DFT results

The point defect V_Ca^× in monoclinic Ca1 Ir1 Ni1 (space group C2/m, No. 12) (36-atom cell) was studied in r²SCAN, where its density of states within about 0.4 eV of the Fermi level equals 0.738 states/eV per atom.

Within optPBE-vdW, Sc substituting for Y in YIrZn (space group P31m) (1 in 9) is found to have a density of states within about 0.4 eV of the Fermi level of 0.472 states/eV per atom.

Within HSE06, the point defect Ti_Nb (14-fold site) in monoclinic C1 Nb6 P2 (space group C2/m, No. 12) (1 in 18) is found to have a density of states within about 0.4 eV of the Fermi level of 0.346 states/eV per atom.

The (110) surface of Pd2AgGa (space group P4/mmm) (4.1 Å film) was studied in HSE12s, where its calculated band gap equals 0.00 eV.